Hf₃TiSe₈ (No. 166), at 4.5 GPa / r2SCAN+D3(BJ) / volumetric strain: -9.486 %
F (fluorine) (No. 87), at 8 GPa / r2SCAN+D3(BJ) / volumetric strain: -25.95 %
Ga₆NP₄As (No. 156), at 2.5 GPa / r²SCAN / volumetric strain: -2.576 %
BeMnS₂ (No. 122), at 4.5 GPa / r²SCAN / volumetric strain: -5.253 %
SrMoPO₂ (No. 123), at 8 GPa / r²SCAN / volumetric strain: -4.811 %
Au₅Ag₄Sb (No. 156), at 4 GPa / r²SCAN / volumetric strain: -3.705 %
TiZrPtS₆ (No. 156), at 2 GPa / r2SCAN+D3(BJ) / volumetric strain: -4.599 %
TaCo₂Al₅ (No. 139), at 6 GPa / r²SCAN / volumetric strain: -3.392 %